When the elementary step CH$_2$CHCHCH$_2$O* + * → CH$_2$CHCCH$_2$O* + H* on Ru(10$\bar{1}$1) is calculated with rev-vdW-DF2, the C-H distance in the transition state (breaking bond) is 1.55 Å, the magnitude of the transition state's imaginary frequency (rigid slab) is 810 cm-1, the net Bader charge on the adsorbate in the transition state is -0.99 e and the zero-point correction to the forward barrier is -0.11 eV.
When gaseous Rh(MeCp)(C2H4) (name: (ethylene)(methylcyclopentadienyl)rhodium) is calculated with binary-encounter-Bethe (BEB) theory on Hartree-Fock orbitals with an ωB97M-V threshold (remark: not checked against measurements; Hartree-Fock's electronic state may differ from DFT's), the peak total electron-impact ionization cross section is 24.5 Å² and the electron energy at the peak of the ionization cross section is 75 eV.
When OH⁻-mediated Sc–O bond scission in the Sc$_2$O$_3$ model cluster ScF$_2$(H$_2$O)-OSc(OH)$_2$(H$_2$O) in water (explicit solvation by 3 extra waters, 1 molar etchant, hydrolytic mechanism) is calculated with ωB97M-V/SMD//B3LYP-D4 (remark: this method missed its lab check; the metal has fewer neighbors than in many solids, so may react far more easily than its film; the metal may hold too few waters; ωB97M-V's barriers on metals are below measured ones; forms with a further bridge, which can be much lower, were left out), the Gibbs energy barrier at 25 °C (largest rise from the reactants or any minimum reached first) is 55.1 kJ/mol and the log10 of the Eyring rate per bond in s⁻¹ (25 °C, 1 mol/L of etchant) is 3.1.
We ran r2SCAN+rVV10 on a gain peak (mostly the O-H stretch of OH bonded to Hf; the higher in wavenumber of 2 such) in the infrared difference spectrum (after less before, reacting groups only, field normal to the surface, 20 cm-1 line width) of the step Hf-O-H* + SiCl4 → Hf-O-SiCl3* + HCl (earlier: HfCl4 binds at O-H and loses Cl as HCl, then H2O replaces the grafted group's Cl with OH, releasing HCl (three times)) on (101)-oriented alpha-cristobalite SiO$_2$ with 4.9 Q3 Si-OH surface sites per nm² (cell area 1.6 nm²) (remark: such values missed their lab check in r2SCAN+rVV10; the product may have lower forms) and found that its harmonic wavenumber is 3862 cm-1.
When the gas-phase silylation Ir(acac)(CO)2 + SiH2Cl2 → Ir(SiHCl2)(CO)2 + Hacac (Hacac: acetylacetone (enol), acac: acetylacetonate) is calculated with ωB97M-V//ωB97X-D3(BJ) (remark: not checked against measurements), the transition-state enthalpy at 298 K (relative to the separated reactants, singlet path, step 1 of 2) is 46.5 kJ/mol.
When the ligand transfer Cl* + Al(CH3)3 → CH3* + AlCl(CH3)2, which hands CH3 to a top Cu atom (originally bonded to 4 Cl) on CuCl$_2$ surface with (001) orientation (1.67 nm² surface cell) is calculated with RPBE//r2SCAN+rVV10 (remark: r2SCAN+rVV10 missed its lab check on barriers; a higher saddle may lie on the way; a lower magnetic state may exist; a lower path may exist; a spin crossing wasn't calculated; its electronic state is in doubt), the activation barrier (from the adsorbed state) is 0.61 eV, the transition-state energy (relative to the separated reactants) is 0.84 eV, the reverse barrier (from the adsorbed products) is 0.94 eV and the overall barrier (largest rise from any state to a later one, desorption included) is 0.84 eV.
We ran RPBE on L12 CuAu$_3$ (remark: not checked against measurements) and found that its electron-phonon coupling constant λ is 0.234, its transport electron-phonon coupling constant λ_tr is 0.239 and its logarithmic average phonon energy ω_log is 8.09 meV.
We ran HSE06 on a substitutional zinc dopant (Zn$_{Si}$) in diamond cubic silicon (defect charge of -2) and found that its on-site force constant of Zn (in any direction) is 9.3 eV/Å².
When an O atom (bonded to 2 In and 1 Zn; to 3 In and 1 Zn without the defect; 3.85 Å from the defect) at an O vacancy holding one H (charge -1; as H on metal; the missing O was bonded to 1 In, 1 Ga and 1 Zn; nearest metals Ga at 1.4 Å, In at 1.7 Å, Zn at 2.2 Å, Zn at 3.3 Å and In at 3.5 Å) in amorphous InGaZnO$_4$ (a-InGaZnO$_4$) is calculated with LAK on r2SCAN geometries (remark: such values missed their lab check; a learned potential made the glass; metals trap two of the electrons, and in HSE06 such forms are almost never as stable as charge +1), the quadrupole coupling C_Q of ¹⁷O is 3.84 MHz.
When the vapor-phase conversion of RhCl(CO)$_2$ into RhH(NH$_2$)Cl(CO)$_2$ via NH$_3$ oxidative addition is calculated with transition-state theory with Eckart tunneling on PBE0-D3(BJ)//ωB97X-D3(BJ) (remark: the same calculation in ωB97M-V missed its lab check on rates; may be far slower at low pressure; the pair may be trapped as a complex), the log10 of the rate constant in cm³ molecule⁻¹ s⁻¹ (100 °C, high-pressure limit) is -21.7, the log10 of the rate constant in cm³ molecule⁻¹ s⁻¹ (200 °C, high-pressure limit) is -20.0, the log10 of the rate constant in cm³ molecule⁻¹ s⁻¹ (300 °C, high-pressure limit) is -18.8 and the log10 of the rate constant in cm³ molecule⁻¹ s⁻¹ (400 °C, high-pressure limit) is -18.0.
When PdBi$_2$ (space group I4/mmm) (r2SCAN-relaxed structure) is calculated with r2SCAN + spin-orbit coupling + Boltzmann transport with a constant relaxation time (remark: the same calculation in r2SCAN missed its lab check on Hall coefficients for a constant mean free path; without dispersion, so weakly bound layers or chains may lie too far apart; the lattice has imaginary phonons at 295 K in one or more functionals), the ordinary weak-field Hall coefficient at 295 K (negative if electron-like) (field along a) is -5.00 ×10⁻¹⁰ m³/C, the ordinary weak-field Hall coefficient at 295 K (negative if electron-like) (field along c) is -2.02 ×10⁻¹⁰ m³/C and the ordinary weak-field Hall coefficient at 295 K (negative if electron-like) (averaged over directions) is -4.01 ×10⁻¹⁰ m³/C.
When the aqueous cleavage of the Si-Si bond of Si(SiH3)(PH2)(OH)-SiH3 (a cluster model of silicon with phosphorus) by F⁻ (with 3 extra explicit water molecules and 1 M etchant, via an associative route) is calculated with ωB97M-V/SMD//B3LYP-D4 (remark: this method missed its lab check), the Gibbs energy of the reactant complex relative to the separated reactants (25 °C) is 24.5 kJ/mol, the Gibbs energy of the first transition state relative to the separated reactants (Si-F forms, 25 °C) is 39.1 kJ/mol, the Gibbs energy of the first intermediate relative to the separated reactants (adduct, 25 °C) is 27.8 kJ/mol, the Gibbs energy of the second transition state relative to the separated reactants (Si-Si breaks, 25 °C) is 65.3 kJ/mol, the Gibbs energy of the second intermediate relative to the separated reactants (with the bond broken and a new group on the center, 25 °C) is 47.0 kJ/mol and the Gibbs energy of the third transition state relative to the separated reactants (H transfer, 25 °C) is 50.0 kJ/mol.
When the gas-phase dissociative electron attachment e⁻ + Y(SMe)3 → Y(SMe)2 + SMe⁻ is calculated with r2SCAN-D4//ωB97X-D3(BJ) (remark: not checked against measurements), the thermochemical threshold energy at 0 K is 2.09 eV.
We ran r2SCAN+rVV10 on acetylacetone (enol) adsorbed on amorphous HfO$_2$ film surface with an areal OH density of 6.7/nm² (1.19 nm² supercell) (remark: one patch of a glass that a learned potential made) and found that its shortest distance from the molecule's O to the surface's Hf is 2.37 Å and its net Bader charge of the adsorbed molecule is 0.01 e.
We ran scalar-relativistic r2SCAN on the isolated neutral Br–Hg diatomic system (lowest potential curve found, separated-atom asymptote set to zero) (remark: not checked against measurements) and found that its interaction energy (0.35 Å apart) is 9579.7 eV, its interaction energy (0.4 Å apart) is 6612.9 eV, its interaction energy (0.45 Å apart) is 4666.4 eV, its interaction energy (0.5 Å apart) is 3320.8 eV, its interaction energy (0.6 Å apart) is 1772.1 eV and its interaction energy (0.7 Å apart) is 1025.6 eV.
When interstitial H near the SiO$_2$/4H-SiC interfaces on both polar faces (7.0 Å into the 4H-SiC from interface 2, the C face, (000-1), of 4H-SiC against SiO2, bonded to 1 C + 1 Si at charge +1, bonded to 4 Si at charge -1) is calculated with HISS (remark: one site in one model; the same calculation in HSE06 missed its lab check), the effective correlation energy U (charge 0) is -1.55 eV.
We ran r2SCAN with HSE06 band edges on gold at the silicon position (Au$_{Si}$) in sinoite (disilicon dinitride oxide) (chemical potentials referenced to the elemental phases) (remark: not converged with the cell's size; not checked against measurements) and found that its formation energy with Fermi level in mid gap is 9.59 eV and its most stable charge with Fermi level in mid gap is -1 e.
We ran B2GP-PLYP-D3(BJ)//ωB97X-D3(BJ) on gaseous FeF2(CO)3 (name: tricarbonyldifluoroiron) (remark: not checked against measurements; a ground state's spin is unsure) and found that its adiabatic ionization energy is 8.76 eV.
We ran ωB97M-V//r2SCAN+rVV10 on the reaction Hf(OiPr)4 → Hf(OiPr)3* + OiPr* (Hf(OiPr)4 = tetraisopropoxohafnium) on amorphous TiO$_2$ film surface with an areal OH density of 4.1/nm² (1.46 nm² supercell) (remark: not checked against measurements; one patch of a glass that a learned potential made) and found that its reaction energy (from the separated reactants to the adsorbed products) is -2.41 eV.
When gaseous Cu(OH) (name: hydroxocopper) is calculated with ωB97M-V without VV10//ωB97X-D3(BJ), the dipole moment is 4.15 D.
We ran ωB97M-V/SMD//B3LYP-D4 on NH$_2$O⁻-mediated Si–O bond scission in the SiO$_2$ model cluster Si(OSiH$_3$)$_2$(OH)-OSiH$_3$ in water (with 3 extra explicit water molecules and 1 M etchant, via an associative route) (remark: this method missed its lab check) and found that its electronic energy of the reactant complex relative to the separated reactants is -96.4 kJ/mol, its electronic energy of the first transition state relative to the separated reactants (Si-O forms and 2 H transfers) is -42.1 kJ/mol, its electronic energy of the first intermediate relative to the separated reactants (adduct) is -95.5 kJ/mol, its electronic energy of the second transition state relative to the separated reactants (Si-O forms) is -55.5 kJ/mol, its electronic energy of the second intermediate relative to the separated reactants (adduct) is -74.4 kJ/mol and its electronic energy of the third transition state relative to the separated reactants (Si-O breaks and H transfer) is -50.8 kJ/mol.
We ran ωB97M-V//ωB97X-D3(BJ) on the gas-phase dissociative ionization e⁻ + GaMe2F → GaMe2⁺ + F + 2 e⁻ (remark: not checked against measurements) and found that its thermochemical threshold energy at 0 K is 11.70 eV.
We ran r²SCAN on the Σ57 (445)[1-10] symmetric tilt grain boundary in fcc Al (remark: not checked against measurements) and found that its work of separation to the crystal's plain, relaxed faces is 1.50 J/m² and its work of cleaving the perfect crystal on the boundary's planes is 1.96 J/m².
When gaseous [B(OEt)3]2 is calculated with PBE0-D3(BJ), the B-O distance (centre to ligand) is 1.364 Å, the intrinsic atomic orbital charge on the central B is 0.67 e, the Bader charge on the central B is 2.38 e and the distance between the two central atoms is 3.353 Å.